Zr$_{4}$CN$_{3}$ (I4/mmm, tetragonal) was studied in PET-OMat-S (machine-learned potential), where its C$_{44}$ equals 126.4 GPa, its Hill-averaged Poisson ratio equals 0.240, its longitudinal sound velocity v$_{l}$ (polycrystalline) equals 7.833 km/s, its polycrystalline shear wave velocity equals 4.581 km/s and its Θ$_{D}$ (elastic) equals 654.0 K.
Sr$_{2}$Au$_{3}$Ge (R$\bar{3}$m, rhombohedral) was studied in GGA-PBEsol, where its K$_{0}$ equals 76 GPa.